{"compound": "Ac2GaN3", "space_group": "P21/c", "method": "DFT-HSE06", "calculated band gap [eV]": 2.48}